At the DFT (r2SCAN) level, an O vacancy holding two H (charge +1; as two H on metals; the missing O was bonded to 1 Ga and 2 Zn; nearest metals Zn at 1.8 Å, Ga at 2.2 Å, Zn at 2.5 Å, Zn at 3.3 Å and Ga at 3.7 Å) in reduced-density amorphous InGaZnO4 (ρ = 5.53 g cm⁻³) (remark: not checked against measurements; a learned potential made the glass; the structure isn't a minimum in HSE06; this form is never the stable one in HSE06) shows a standard deviation of the full EPR spectrum due to In, Ga and H hyperfine splittings of 10.0 mT, an overall ESR hyperfine broadening from In, Ga and H nuclei (standard deviation σ, single dominant nucleus excluded) of 6.3 mT and a normalized participation ratio of the spin density (~170-atom cell) of 0.076.